Crystal	System	Theory	Remark	Quadrupole coupling C_Q of ¹⁷O [MHz]
a-InGaZnO₄ (cooling rate 270 K/ps)	O atom (bonded to 2 In and 2 Zn at 1.97 to 2.21 Å), defect-free, quenched sample 4	HSE06 on r²SCAN geometries	such values missed their lab check; a learned potential made the glass	3.02
amorphous In-Ga-Zn oxide (In:Ga:Zn = 4:2:3)	O atom (bonded to 1 In and 2 Ga; 3.40 Å from the defect) at interstitial H (charge +1; as a hydroxyl; nearest metals Zn at 2.5 Å, In at 2.6 Å, Ga at 2.6 Å, In at 3.3 Å and Ga at 3.4 Å)	HSE06 on r²SCAN geometries	such values missed their lab check; a learned potential made the glass; includes a lasting rearrangement of the glass	6.27